Calculated properties

| formula | symmetry | system | method | remark | result |
|---|---|---|---|---|---|
| SiP | - | sheet, +2% biaxial strain in its plane | LAK | - | CBM depth below vacuum 3.94 eV |
| NbBiO₄ | Cmmm, no. 65 | at a pressure of 4 GPa | PBEsol | - | first-shell O bond distance (max.) 2.035 Å; relative volume change -2.352 % |
| PdAu | P4/mmm, no. 123 | at the lattice parameters of AuCu | WC | doubtful | average electron speed at the Fermi level 4.841 10⁵ m/s |
| CoCdO₂ | P4̄m2, no. 115 | - | PBEsol | not the ground state | ρ_calc 6.287 g/cm^3; avg. NN distance r_NN 2.001 Å; a 3.407 Å; lattice constant c 4.626 Å; mean Co-site bond distance (CN = 4) 1.934 Å |
| ZrGeO4 | I-4m2 | +4.5% biaxial strain in the (110) plane, other dimensions held | HSEsol | - | theoretical bandgap 4.11 eV |
| PdPtTe₂S₂ | P2/m, no. 10 | - | r2SCAN | - | V/N 22.6 Å^3/atom |
| TaGaCa₂O₆ | I4/m, no. 87 | at the lattice parameters of Sr₂GaTaO₆ | PBEsol | - | avg. NN distance r_NN 2.091 Å; mean Ca-site bond distance (CN = 12) 2.798 Å |
| Pt₂CoFe | Cmmm, no. 65 | under +1.5% shear between [001] and [010] | PBEsol | - | net magnetic moment μ 1.39 μB per atom |